[r2SCAN meta-GGA] AlSb:Si (F-43m, N_Si = 2.7×10²⁰ cm⁻³, 1.56% of Sb sites), periodically arranged neutral impurities, cell dimensions from r2SCAN+rVV10 for the undoped crystal, no spin-orbit interaction (remark: not checked against measurements): dopant scattering potential for holes (rms matrix element times cell volume, between states 0.44 Å⁻¹ apart and 0.16 eV from the band edge) = 33 eV Å³